Calculated properties

Calculations on BaSrCa4Ru8Si8 (Amm2) with r2SCAN yield a net magnetic moment of 0.0 μB per atom.

With r2SCAN, we obtain for CuV3N2 (P-6m2) a net magnetic moment of 0.0 μB per atom.

With r2SCAN, we obtain for MgCoPt2 (I4/mmm) a net magnetic moment of 0.6 μB per atom.

With r2SCAN, we obtain for Pd15PtGe5Te6 (Cm) a net magnetic moment of 0.0 μB per atom.